Relaxed structures from a DFT study of the reaction Ta(NMe2)5 → Ta(NMe2)4* + NMe2* (dissociative adsorption) on bare α-Al2O3(0001)

They can include metastable forms, forms that only their symmetry keeps from distorting, and reference structures, such as a clean host or a free molecule. Many lattices were held, and may come from another functional. Learned potentials proposed many of the starting structures, and made any amorphous part.

A slab (56 Al, 10 C, 30 H, 5 N, 84 O and 1 Ta atoms), relaxed in r2SCAN+rVV10 with the first 35 atoms held:
186
Lattice="12.5758 0 0 -6.2879 10.891 0 0 0 27.5" pbc="T T F"
Al 0.001 0 6
Al 8.085 1.556 6
Al 3.594 3.112 6
Al -0.897 4.668 6
Al 7.187 6.224 6
Al 2.696 7.78 6
Al -1.796 9.335 6
O 11.002 0.59 6.137
O 1.299 1.069 6.137
O 3.871 1.453 6.137
O 6.511 2.146 6.137
O 9.383 2.625 6.137
O -0.621 3.009 6.137
O 2.019 3.702 6.137
O 4.892 4.181 6.137
O 7.464 4.565 6.137
O -2.472 5.258 6.137
O 0.401 5.737 6.137
O 2.972 6.121 6.137
O 5.612 6.814 6.137
O -4.091 7.293 6.137
O -1.519 7.677 6.137
O 1.121 8.369 6.137
O 3.994 8.848 6.137
O 6.565 9.233 6.137
O -3.37 9.925 6.137
O -0.498 10.404 6.137
O 2.074 10.789 6.137
Al 5.391 1.038 7.002
Al 0.899 2.594 7.002
Al 8.984 4.149 7.002
Al 4.492 5.705 7.002
Al 0.001 7.261 7.002
Al -4.491 8.817 7.002
Al 3.594 10.373 7.002
Al 2.69 0.52 7.28
Al 10.783 2.074 7.282
Al 6.292 3.635 7.282
Al 1.797 5.187 7.28
Al -2.698 6.74 7.284
Al 5.39 8.299 7.287
Al 0.902 9.848 7.28
O 4.276 0.055 8.28
O 6.793 0.559 8.281
O 9.596 0.928 8.277
O -0.205 1.617 8.267
O 2.323 2.112 8.291
O 5.098 2.487 8.28
O 7.865 3.162 8.299
O 10.373 3.668 8.276
O 0.624 4.055 8.265
O 3.384 4.741 8.269
O 5.89 5.227 8.276
O 8.688 5.597 8.281
O -1.109 6.297 8.271
O 1.402 6.796 8.284
O 4.205 7.157 8.279
O 6.967 7.833 8.289
O -3.096 8.331 8.286
O -0.296 8.726 8.296
O 2.474 9.403 8.287
O 4.996 9.896 8.288
O -4.777 10.257 8.272
Al 0.012 0.005 9.173
Al 8.104 1.54 9.18
Al 3.601 3.147 9.189
Al -0.896 4.675 9.153
Al 7.18 6.207 9.189
Al 2.701 7.783 9.184
Al -1.824 9.325 9.198
Al 5.389 1.033 9.487
Al 0.931 2.589 9.602
Al 8.981 4.146 9.612
Al 4.485 5.714 9.574
Al 0 7.271 9.572
Al -4.513 8.803 9.578
Al 3.601 10.365 9.611
O 1.103 0.944 10.443
O -0.597 3.252 10.385
O 2.235 3.589 10.44
O -2.285 5.157 10.439
O 8.399 0.119 10.508
O 11.159 0.51 10.471
O 3.954 1.603 10.537
O 6.638 2.009 10.492
O 9.198 2.479 10.498
O 4.703 4.107 10.473
O 7.455 4.762 10.474
O 0.218 5.673 10.482
O 2.987 6.324 10.495
O 5.766 6.688 10.502
O 8.286 7.188 10.496
O -1.504 7.887 10.496
O 1.282 8.267 10.494
O 3.795 8.735 10.461
O 6.562 9.434 10.484
O -3.229 9.783 10.491
O -0.703 10.365 10.511
Al 10.887 2.149 11.344
Al 2.625 0.52 11.53
Al 6.272 3.641 11.497
Al 1.779 5.156 11.495
Al -2.713 6.693 11.49
Al 5.366 8.32 11.481
Al 0.918 9.855 11.506
Al -0.891 4.646 11.732
Al 12.533 0.044 11.763
Al 8.081 1.543 11.766
Al 3.532 3.109 11.803
Al 7.191 6.198 11.781
Al 2.692 7.798 11.769
Al -1.831 9.315 11.796
Al 5.317 1.036 12.107
O 6.888 0.452 12.531
O 10.527 3.522 12.496
O -0.427 1.576 12.577
O 2.379 2.007 12.564
O 5.097 2.683 12.566
O 7.681 3.063 12.631
O 0.611 4.204 12.558
O 3.177 4.642 12.64
Al 4.477 5.718 12.632
O 8.705 5.744 12.623
O -1.314 6.156 12.628
O 1.579 6.669 12.624
Al -0.01 7.232 12.617
O 4.205 7.388 12.644
O 6.762 7.736 12.628
O -2.941 8.19 12.637
O -0.286 8.901 12.619
O 2.299 9.321 12.646
O 5.107 9.818 12.579
O -2.229 10.854 12.604
O 6.057 5.108 12.654
Al -4.514 8.81 12.657
O -4.829 10.469 12.65
Al 9.007 4.103 13.031
O 9.377 1.13 13.067
Al 0.873 2.609 13.228
Al 3.591 10.305 13.193
H -0.699 10.51 14.636
H 5.8 2.895 14.719
H 0.963 10.039 14.685
H 11.599 1.118 14.932
N 9.16 3.643 14.917
H -1.853 5.074 14.916
H 5.756 10.312 14.92
Ta 8.725 1.552 15.031
N 0.928 2.692 15.064
H -1.296 3.411 15.115
H 7.145 4.315 15.087
H 0.762 4.781 15.109
N 3.666 10.632 15.097
H 1.535 0.685 15.22
H 4.82 1.546 15.232
C 0.217 10.633 15.217
N 6.877 1.16 15.25
C 11.357 0.143 15.375
C 5.753 2.078 15.44
C -2.089 4.113 15.39
C 8.1 4.424 15.603
H 8.371 5.485 15.559
C 1.156 3.96 15.716
H 2.376 9.057 15.708
C 1.577 1.623 15.784
H 2.234 4.166 15.872
H 2.649 1.834 15.967
H 4.099 8.765 15.952
C 3.313 9.527 16.003
H 0.075 10.249 16.237
H 11.535 0.176 16.45
H 5.723 2.463 16.467
H -2.103 4.252 16.474
H 0.682 4.006 16.717
H 8.002 4.122 16.654
H 1.125 1.448 16.781
N 8.995 1.659 17.02
H 11.06 2.198 17.02
H 3.235 9.879 17.039
H 7.044 1.083 17.607
C 10.251 1.957 17.707
C 8.006 1.338 18.043
H 10.567 1.104 18.326
H 10.112 2.811 18.385
H 8.345 0.495 18.662
H 7.868 2.193 18.721

A slab (56 Al, 10 C, 30 H, 5 N, 84 O and 1 Ta atoms), relaxed in r2SCAN+rVV10 with the first 35 atoms held:
186
Lattice="12.5758 0 0 -6.2879 10.891 0 0 0 27.5" pbc="T T F"
Al 0.001 0 6
Al 8.085 1.556 6
Al 3.594 3.112 6
Al -0.897 4.668 6
Al 7.187 6.224 6
Al 2.696 7.78 6
Al -1.796 9.335 6
O 11.002 0.59 6.137
O 1.299 1.069 6.137
O 3.871 1.453 6.137
O 6.511 2.146 6.137
O 9.383 2.625 6.137
O -0.621 3.009 6.137
O 2.019 3.702 6.137
O 4.892 4.181 6.137
O 7.464 4.565 6.137
O -2.472 5.258 6.137
O 0.401 5.737 6.137
O 2.972 6.121 6.137
O 5.612 6.814 6.137
O -4.091 7.293 6.137
O -1.519 7.677 6.137
O 1.121 8.369 6.137
O 3.994 8.848 6.137
O 6.565 9.233 6.137
O -3.37 9.925 6.137
O -0.498 10.404 6.137
O 2.074 10.788 6.137
Al 5.39 1.038 7.002
Al 0.899 2.594 7.002
Al 8.984 4.149 7.002
Al 4.492 5.705 7.002
Al 0.001 7.261 7.002
Al -4.49 8.817 7.002
Al 3.594 10.373 7.002
Al 2.69 0.52 7.28
Al 10.783 2.074 7.282
Al 6.292 3.636 7.283
Al 1.798 5.187 7.281
Al -2.699 6.74 7.284
Al 5.39 8.299 7.287
Al 0.902 9.848 7.281
O 4.276 0.056 8.28
O 6.793 0.559 8.282
O 9.595 0.928 8.277
O -0.205 1.618 8.267
O 2.324 2.112 8.292
O 5.098 2.486 8.281
O 7.865 3.162 8.3
O 10.373 3.668 8.275
O 0.624 4.056 8.264
O 3.384 4.741 8.271
O 5.89 5.227 8.277
O 8.688 5.597 8.281
O -1.109 6.297 8.271
O 1.402 6.796 8.284
O 4.204 7.157 8.279
O 6.967 7.834 8.289
O -3.096 8.331 8.285
O -0.296 8.726 8.295
O 2.473 9.403 8.288
O 4.995 9.896 8.288
O -4.777 10.257 8.273
Al 0.012 0.006 9.173
Al 8.103 1.539 9.181
Al 3.602 3.147 9.193
Al -0.896 4.676 9.151
Al 7.179 6.208 9.188
Al 2.701 7.781 9.184
Al -1.824 9.325 9.198
Al 5.389 1.033 9.489
Al 0.934 2.59 9.601
Al 8.979 4.146 9.611
Al 4.484 5.713 9.578
Al 0 7.271 9.57
Al -4.514 8.804 9.578
Al 3.6 10.364 9.611
O 1.102 0.945 10.444
O -0.594 3.254 10.381
O 2.235 3.59 10.443
O -2.286 5.156 10.436
O 8.4 0.12 10.511
O 11.159 0.51 10.469
O 3.956 1.606 10.543
O 6.633 2.008 10.495
O 9.199 2.477 10.497
O 4.702 4.104 10.478
O 7.453 4.764 10.473
O 0.217 5.674 10.482
O 2.985 6.324 10.495
O 5.766 6.69 10.5
O 8.284 7.19 10.494
O -1.505 7.886 10.495
O 1.281 8.267 10.493
O 3.794 8.734 10.461
O 6.561 9.435 10.485
O -3.23 9.784 10.491
O -0.703 10.363 10.508
Al 10.891 2.15 11.334
Al 2.623 0.521 11.531
Al 6.27 3.642 11.503
Al 1.779 5.156 11.496
Al -2.715 6.693 11.487
Al 5.364 8.32 11.481
Al 0.916 9.856 11.505
Al -0.892 4.647 11.73
Al 12.529 0.042 11.765
Al 8.081 1.543 11.77
Al 3.53 3.111 11.809
Al 7.188 6.2 11.778
Al 2.69 7.798 11.768
Al -1.833 9.316 11.794
Al 5.314 1.04 12.113
O 6.887 0.455 12.533
O 10.525 3.519 12.486
O -0.433 1.576 12.574
O 2.374 2.008 12.566
O 5.093 2.684 12.587
O 7.678 3.065 12.619
O 0.608 4.204 12.56
O 3.175 4.644 12.644
O 8.704 5.744 12.619
O -1.317 6.156 12.624
O 1.576 6.669 12.622
Al -0.013 7.232 12.607
O 4.202 7.389 12.646
O 6.76 7.737 12.628
O -2.942 8.19 12.635
O -0.287 8.901 12.615
O 2.296 9.321 12.645
O 5.101 9.819 12.58
O -2.231 10.855 12.601
O 6.055 5.112 12.653
Al 4.475 5.72 12.651
Al -4.515 8.81 12.658
O -4.831 10.469 12.651
Al 9.003 4.1 13.016
O 9.368 1.124 13.093
Al 0.866 2.607 13.229
Al 3.587 10.297 13.207
H 0.862 10.02 14.554
H -0.772 10.613 14.594
H 5.313 2.356 14.828
H -1.889 5.118 14.829
H 11.64 1.028 14.928
N 9.157 3.653 14.899
H 5.739 10.205 14.991
Ta 8.75 1.552 15.052
N 0.912 2.675 15.069
H -1.298 3.471 15.079
H 7.126 4.265 15.056
H 0.741 4.765 15.14
N 3.659 10.613 15.112
H 1.511 0.664 15.207
C 0.168 10.61 15.152
N 6.923 1.096 15.343
C -2.099 4.17 15.339
C 11.359 0.079 15.403
H 8.314 5.504 15.447
C 8.083 4.438 15.556
C 5.828 1.991 15.727
C 1.15 3.938 15.728
C 1.584 1.603 15.766
H 2.259 9.168 15.794
H 2.664 1.805 15.9
H 2.23 4.147 15.864
H 3.954 8.691 15.908
C 3.259 9.531 16.025
H 0.009 10.148 16.137
H 5.118 1.43 16.344
H 6.192 2.835 16.313
H -2.101 4.345 16.417
H 11.519 0.149 16.479
H 8.014 4.196 16.624
H 0.697 3.971 16.739
H 1.169 1.436 16.78
H 11.141 2.293 16.929
N 9.093 1.699 17.027
H 3.293 9.869 17.068
H 7.213 0.991 17.697
C 10.363 2.061 17.655
C 8.171 1.316 18.092
H 10.724 1.24 18.292
H 10.227 2.935 18.308
H 8.594 0.503 18.7
H 8.003 2.164 18.772
